DFT results

polar orthorhombic (Pca21) Hf0.5Zr0.5O2 with Ga on 6.25% of the cation sites and P on 6.25% of the cation sites (stress-free, one quasi-random Hf14Zr14Ga2P2O64 cell, single domain, axis 1 the long one and 3 along the polarization as counted from fluorite) was studied in r2SCAN+rVV10, where its clamped-ion elastic constant C33 equals 426 GPa.